Computed values

1. Hf5Sn4 (P63/mcm): r2SCAN avg. on-site spring constant k of Hf 146 N/m, avg. on-site spring constant k of Sn 154 N/m
2. FFeO3Se (P21/c, no. 14): r²SCAN+U avg. on-site spring constant k of Fe 268 N/m, avg. on-site spring constant k of Se 509 N/m, avg. on-site spring constant k of O 234 N/m, avg. on-site spring constant k of F 119 N/m
3. Ba2O6SrTe (C2/m, no. 12): r2SCAN avg. on-site spring constant k of Ba 84 N/m, avg. on-site spring constant k of Sr 174 N/m, avg. on-site spring constant k of Te 737 N/m, avg. on-site spring constant k of O 184 N/m
4. potassium iron sulfide (KFe2S3) (Cmcm, no. 63): r2SCAN avg. on-site spring constant k of K 14 N/m, avg. on-site spring constant k of Fe 192 N/m, avg. on-site spring constant k of S 129 N/m
5. U2ZrS5 (Pnma): r2SCAN avg. on-site spring constant k of U 117 N/m, avg. on-site spring constant k of Zr 169 N/m, avg. on-site spring constant k of S 115 N/m
6. Y3SbO7 (P-1): r2SCAN avg. on-site spring constant k of Y 229 N/m, avg. on-site spring constant k of Sb 592 N/m, avg. on-site spring constant k of O 202 N/m
7. copper magnesium aluminum oxide (CuMg14AlO16) (Pmmm, no. 47): r2SCAN avg. on-site spring constant k of Cu 74 N/m, avg. on-site spring constant k of Mg 190 N/m, avg. on-site spring constant k of Al 294 N/m, avg. on-site spring constant k of O 200 N/m
8. barium sulfide (Ba2S3) (I41md, no. 109): r²SCAN+rVV10 avg. on-site spring constant k of Ba 75 N/m, avg. on-site spring constant k of S 99 N/m
9. Ba5Br2O9Ru2 (P63/mmc, no. 194): r2SCAN avg. on-site spring constant k of Ba 91 N/m, avg. on-site spring constant k of Ru 578 N/m, avg. on-site spring constant k of O 167 N/m, avg. on-site spring constant k of Br 31 N/m
10. NiAs-type MgTe (P63/mmc): r²SCAN+rVV10 avg. on-site spring constant k of Mg 51 N/m, avg. on-site spring constant k of Te 82 N/m
11. AsBBaS4 (Pnma, no. 62): r²SCAN+rVV10 avg. on-site spring constant k of Ba 65 N/m, avg. on-site spring constant k of B 317 N/m, avg. on-site spring constant k of As 174 N/m, avg. on-site spring constant k of S 159 N/m
12. D024 Pt3Ti (P63/mmc, no. 194): r2SCAN avg. on-site spring constant k of Ti 112 N/m, avg. on-site spring constant k of Pt 181 N/m
13. yttrium rhodium oxide (Y3RhO6) (R-3, no. 148): r2SCAN avg. on-site spring constant k of Y 248 N/m, avg. on-site spring constant k of Rh 435 N/m, avg. on-site spring constant k of O 182 N/m
14. silver magnesium fluoride (Ag6MgF8) (R-3, no. 148): r2SCAN avg. on-site spring constant k of Ag 62 N/m, avg. on-site spring constant k of Mg 194 N/m, avg. on-site spring constant k of F 71 N/m
15. B4FeO7 (P21/m, no. 11): r²SCAN+U avg. on-site spring constant k of Fe 172 N/m, avg. on-site spring constant k of B 498 N/m, avg. on-site spring constant k of O 421 N/m
16. gold indium sulfide (AuInS) (P21/c, no. 14): r2SCAN avg. on-site spring constant k of Au 132 N/m, avg. on-site spring constant k of In 132 N/m, avg. on-site spring constant k of S 127 N/m